DFT results

RbYO<sub>2</sub> [R-3m, rhombohedral]
functional: G0W0 with the Bethe-Salpeter equation (from r2SCAN)
remark: estimated for the indirect exciton, with the direct one at 5.60 eV
theoretical G0W0+BSE optical gap: 5.42 eV